| Formula | Space group | Case | Theory | Theoretical band gap [eV] |
|---|---|---|---|---|
| SnNbY(100) | P4/nmm, #129 | film thickness 4.2 Å | hybrid DFT (HSE06) | 0.0 |
| In2Sc2S(11-20) | R-3m, #166 | film thickness 7.0 Å | EV93 | 0.0 |
| PdK2Te2 | Cmc21, #36 | - | DFT (PBEsol) | 0.9 |
| CrAuTe2(11-20) | R-3m, #166 | film thickness 3.9 Å | AM05 | 0.0 |